{"formula": "Pbcn-phase Hf0.5Zr0.5O2 supercell with substitutional doping of 3.12 Sc per 100 cations and 1.56 H per 100 anions", "case": "zero pressure, one Zr16Hf15ScO63H SQS", "xc": "r2SCAN+rVV10", "average Bader charge per Sc atom [e]": 2.12, "average Bader charge per Hf atom [e]": 2.73, "average Bader charge per Zr atom [e]": 2.70, "average Bader charge per O atom [e]": -1.36, "average Bader charge per H atom [e]": -0.67}